| Compound | Space group | Theory | 4d-projected electron count per Nb site in the occupied bands | Band center ε_4d − EF of occupied Nb states [eV] | 3d-projected electron count per Mn site in the occupied bands | Band center ε_3d − EF of occupied Mn states [eV] | 3d-projected electron count per Fe site in the occupied bands | Band center ε_3d − EF of occupied Fe states [eV] |
|---|---|---|---|---|---|---|---|---|
| Nb2MnFe5B2 | P4/mbm | DFT (r2SCAN) | 4.2 | -2.90 | 5.8 | -2.01 | 6.8 | -2.26 |